Computed values

* TaWV$_2$S$_8$ (No. 156): PBEsol+SOC magnetic moment 0.14 μB/atom
* ZrSi$_4$C$_5$ (No. 156): r2SCAN frequency of the lowest Γ-point optical mode (negative values denote imaginary frequencies) 29.91 cm^-1
* InSbS$_3$ (No. 36): HSE06+D3(BJ) CBM effective mass 0.30 m_0
* ScCo2ZnGe2 (P-3m1): vdW-DF2 density of states N(E) averaged over approximately E$_F$ ± 0.2 eV 0.721 states/eV per atom